First-principles data

compound	space group	system	functional	volume [Å³/atom]
Cu3Au-type Ni3In	-	+2% [110] uniaxial strain	PBEsol	12.6
Ga6PAs4Sb	P3m1, trigonal	-	r2SCAN	23.3
RbAg2RhF6	R-3, rhombohedral	-	SevenNet-l3i5 (machine-learned potential)	17.6
MgTaGe	P4/nmm, tetragonal	-	r2SCAN	18.6